First-principles data

Q: What does GGA-PBEsol give for the (110) KNa2Sb surface [No. 225] (13.6 Å thick film)?
A: The ionization energy is 3.27 eV.

Q: What does r²SCAN give for the (010) Zr2CoS4 surface [No. 8] (7.2 Å thick film)?
A: The ionization energy is 4.67 eV.

Q: What does HSE give for the (010) Cs2Tl3Cl5 surface [No. 12] (9.1 Å thick film)?
A: The ionization energy is 5.66 eV.

Task: estimate the DFT-LDA result for the (100) Cd5Se4Te surface [No. 82] (9.7 Å thick film).
Answer: ionization energy 5.67 eV

Q: What does r²SCAN give for the (11-20) Pb4CdSTe4 surface [No. 166] (4.4 Å thick film)?
A: The ionization energy is 5.04 eV.

Task: estimate the HSE12s result for the (110) gallium tantalate surface [No. 12] (10.8 Å thick film).
Answer: ionization energy 8.34 eV

Q: What does r2SCAN+rVV10 give for a 2D sheet of CdSn2O2Br2 [No. 12] (thickness 1 layer)?
A: The ionization energy is 6.12 eV.

Q: What does GAM give for the (11-20) Cd3Zn2S2Te3 surface [No. 160] (4.3 Å thick film)?
A: The ionization energy is 5.57 eV.